Calculated properties

amorphous Al₂O₃ film surface with an areal OH density of 7.2/nm², MoCl5 adsorbed on a full inhibitor layer of ethanethiol (bound by EtSH + OH* → C2H5S* + H2O; 4.5 per nm²), slab cell with a surface area of 1.11 nm² by r2SCAN+rVV10 (remark: one patch of a glass that a learned potential made; the slab has a lower form) → closest Cl···H contact, Cl of the molecule to H of the surface 2.24 Å, shortest distance from the molecule's Mo to an inhibitor's S 2.63 Å, vertical distance of the precursor's Mo above the undisturbed layer's highest heavy atom 0.5 Å, net Bader charge on the adsorbed molecule -0.34 e